Simulation summary

1. MnFeAs (P-62m): r²SCAN+SOC m_L(Mn) with spins along the c direction 0.020 μ_B, m_L(Fe) with spins along the c direction 0.063 μ_B, orbital moment μ_L of Mn for spins parallel to the a axis 0.021 μ_B, orbital moment μ_L of Fe for spins parallel to the a axis 0.068 μ_B